First-principles data

ordered BeBr1.5I0.25Cl0.25 (space group P1) by MGGAC (remark: doubtful) -> hole effective mass (harmonic mean over directions) 5.313 mₑ
Ba2TaNbO7 (space group Cm) by SG4 -> hole effective mass (harmonic mean over directions) 2.708 mₑ
Ga2AlAs3 (space group C2221) by DFT (LDA) -> hole effective mass (harmonic mean over directions) 0.131 mₑ, G_H 44.74 GPa, Young's modulus E in the Hill approximation 111.7 GPa, VRH Poisson's ratio 0.248, empirical-model Hv 6.756 GPa
Li3Zr3PdPt2Ga3 (space group Imm2) by DFT-PBEsol (remark: doubtful) -> hole effective mass (harmonic mean over directions) 0.794 mₑ
ordered Cs2NaAs0.5P0.5 (space group P-6m2) by r²SCAN+D3(BJ) -> hole effective mass (harmonic mean over directions) 2.631 mₑ
ordered Zn0.25Cd0.75AsP (space group P1) by DFT-r2SCAN -> hole effective mass (harmonic mean over directions) 0.230 mₑ, highest Γ-point phonon frequency of the simulation cell 372.3 cm^-1, E_mix (ref. CdAsP and ZnAsP, both I212121) 5.193 meV atom⁻¹
SrAl2TeSe3 (space group Aem2) by DFT-r2SCAN -> hole effective mass (harmonic mean over directions) 0.701 mₑ, G_H 18.39 GPa, Young's modulus E in the Hill approximation 46.00 GPa, highest Γ-point phonon frequency of the simulation cell 426.6 cm^-1, E_mix (ref. SrAl2Te4 and SrAl2Se4, both P4/nbm) 16.88 meV atom⁻¹, VRH Poisson's ratio 0.251
Mg3HgZn2Te6 (space group P3m1) by DFT-r2SCAN -> hole effective mass (harmonic mean over directions) 0.293 mₑ
ordered Al0.5In1.5SSe2 (space group P1) by DFT (LDA) -> hole effective mass (harmonic mean over directions) 0.397 mₑ, E_mix (ref. Al2SSe2 and In2SSe2, both Cc) 3.126 meV atom⁻¹
SrPb4Se2S3 (space group Immm) by DFT (LDA) -> hole effective mass (harmonic mean over directions) 0.146 mₑ, E_mix (ref. SrPb4Se5 and SrPb4S5, both Immm) 15.53 meV atom⁻¹
ordered Cs0.5Rb0.5LaO2 (space group P-6m2) by DFT-r2SCAN -> hole effective mass (harmonic mean over directions) 1.642 mₑ
Pb2Sb2STe4 (space group R3m) by DFT (LDA) -> hole effective mass (harmonic mean over directions) 0.260 mₑ, G_H 10.25 GPa, Young's modulus E in the Hill approximation 28.31 GPa, elastic stiffness c11 69.66 GPa, elastic stiffness c12 30.66 GPa